orthorhombic W2TcIr intermetallic (Pmm2), (0 1 0) slab | r2SCAN | surface energy σ 2.58 J/m2